Computed values

| formula | space group | theory | remark | result | measured |
|---|---|---|---|---|---|
| BaPdSb | P-6m2, #187 | phonons alone in r²SCAN, at 300 K | - | electronic mean free path ℓ at room temperature calculated with r²SCAN 6.6 nm | - |
| LiSnBr3 | R3c | DFT (r2SCAN) | - | average volume per atom 30.3 Å³ per atom | - |
| RbNa2 | P4/nmm, #129 | DFT (r2SCAN) | - | 300 K resistivity of 8-nm-wide square nanowires calculated with the r²SCAN functional 39.3 μΩ cm | - |
| RbKTa2O6 | R3m, #160 | DFT (r2SCAN) | - | average volume per atom 13.0 Å³ per atom | - |
| NeAs2 | P63/mmc, #194 | r²SCAN+D4 | - | net magnetic moment μ 0.00 μB per atom | - |
| LuOBr | P4/nmm, #129 | DFT (r2SCAN) | - | electron effective mass m* 0.54 m₀ | - |
| CaTiO3 | R3c, #161 | DFT (r2SCAN) | - | maximum zone-center phonon frequency without the nonanalytic correction 831 cm-1; wavenumber of the most intense Raman band in the 120–400 cm⁻¹ region 262 cm-1; dS/dΩ of the strongest Raman line within 120–400 cm⁻¹ 1354.9 10⁻⁹ per cm and steradian; differential Raman cross-section per unit volume summed over all non-LO lines between 120 and 400 cm⁻¹ 4333.9 10⁻⁹ per cm and steradian; area of the dominant Raman band in the 120–400 cm⁻¹ window normalised to the whole-spectrum area 23 % | - |
| CsRb(N3)2 | R-3m | DFT (r2SCAN) | - | E_form -0.15 eV atom⁻¹ | - |
| Rb4KBi2 | R-3m, #166 | r²SCAN+rVV10 | - | highest nuclear quadrupole resonance frequency of ²⁰⁹Bi 171.74 MHz | - |
| Nb9Pd | Cmmm, #65 | r²SCAN+rVV10 | - | density 8.94 g/cm³; formation energy with respect to competing phases 16 meV atom⁻¹; cohesion energy 6.60 eV atom⁻¹; DOS(EF) 1.12 per eV per atom | - |
| Ti5Ga4 | P63/mcm, #193 | DFT (r2SCAN) | the magnetic order is undecided | net magnetic moment μ 0.27 μB per atom | - |
| Na2AgBi | R3m, #160 | DFT (r2SCAN) | - | net magnetic moment μ 0.00 μB per atom | - |
| KBF4 | P-421c, #114 | DFT (r2SCAN) | - | net magnetic moment μ 0.00 μB per atom | - |
| KNbO2F2 | Cmc21, #36 | r²SCAN+rVV10 | - | density 3.76 g/cm³; formation energy with respect to competing phases 6 meV atom⁻¹; cohesion energy 5.68 eV atom⁻¹ | - |
| cubic Rb2GeF6 | - | r²SCAN+rVV10 | - | density 4.02 g/cm³; formation energy with respect to competing phases 11 meV atom⁻¹; cohesion energy 4.27 eV atom⁻¹ | - |
| HfOsAs | P-62m, #189 | DFT-PBEsol | - | density 15.33 g/cm³; DOS(EF) 0.64 per eV per atom | - |
| TiTaCN | R3m, #160 | DFT (r2SCAN) | - | E_form -1.25 eV atom⁻¹ | - |
| wurtzite ZnTe | - | r²SCAN, of the electrons alone, at long wavelengths | - | refraction index 2.766; optical birefringence 0.027 | ZnTe (zincblende, F-43m): refractive index 2.7 (300 K) |
| Ba2HfS4 | I4/mmm, #139 | r²SCAN+rVV10 | - | electron effective mass m* 0.28 m₀ | - |
| TlZnMoO4(OH) | P31 | r²SCAN+rVV10 | - | net magnetic moment μ 0.00 μB per atom | - |
| AcBiI | Cmcm, #63 | r²SCAN+rVV10 | - | total solar absorptance of a smooth, flat surface 62 %; LSPR quality factor −ε′/ε″ (λ = 633 nm) 0.00; reflectivity R(λ = 633 nm) 35 % | - |
| TlLa2CuSe4 | Cmcm, #63 | r²SCAN+rVV10 | - | calculated direct band gap 1.32 eV | - |
| NbSeBr | C2/m | r²SCAN+D4 | - | density 5.78 g/cm³; DOS(EF) 0.246 per eV per atom | - |
| BiPO4 | I41/amd, #141 | G0W0 from r²SCAN (with r²SCAN's spin-orbit coupling added) | - | calculated lowest direct G₀W₀ quasiparticle gap including SOC 5.87 eV; smallest vertical gap minus band gap by single-shot GW including spin-orbit effects 0.03 eV | - |
| Sm3NbO7 | Ama2 | r²SCAN, of the electrons alone, at long wavelengths | - | refraction index 2.128; optical birefringence 0.042 | - |
| SrNiSb | I41md, #109 | anisotropic Eliashberg theory in PBEsol | - | superconducting transition temperature from anisotropic Eliashberg theory 0.0 K | - |
| rock-salt HfC | Fm-3m | DFT (r2SCAN) | - | minimum over directions of the r2SCAN phonon-limited resistivity ρ at room temperature 12.98 μΩ cm; ratio of the largest to the smallest principal resistivity calculated with r2SCAN 1; phonon-limited electrical resistivity at 77 K from the Ziman formula 0.96 μΩ cm; phonon-limited temperature coefficient of resistivity α (r2SCAN, 300 K) 0.51 % per K; τ_Drude (300 K, r2SCAN) 27.9 fs; ħω_p (r²SCAN) 3.67 eV | - |
| AgSbS2 | R-3m, #166 | DFT (r2SCAN) | - | ion-clamped dielectric constant 18.50 | - |
| LaRe4Si2 | Cmmm, #65 | DFT (r2SCAN) | - | density 12.77 g/cm³; DOS(EF) 0.56 per eV per atom | - |
| YSnSbO6 | Pna21, #33 | a calculation of effective masses (r²SCAN on HSE06's structure, without spin-orbit coupling) | - | hole effective mass in the lightest direction 5.69 m₀; effective hole mass mh* along the direction of largest mass 35.54 m₀; VB1–VB2 splitting at the VBM 0.03 eV; minimum energy separation to the next conduction band for states near the CBM 1.34 eV; closest approach in energy of the top valence band to the next lower band around the VBM 0.00 eV; energy of the lowest opposite-spin conduction state above the conduction band minimum 0.00 eV | - |
| Ba3CuZnSb3 | P-6, #174 | DFT (r2SCAN) | - | average volume per atom 33.8 Å³ per atom | - |
| ScTeCl | Pmmn, #59 | r²SCAN+D4 | - | wavenumber of the softest optical phonon 57 cm-1; frequency of the highest optical mode at the Γ point (LO–TO splitting included) 311 cm-1; total bandwidth of hyperbolic dispersion 147 cm-1; frequency of the softest polar mode 104 cm-1 | - |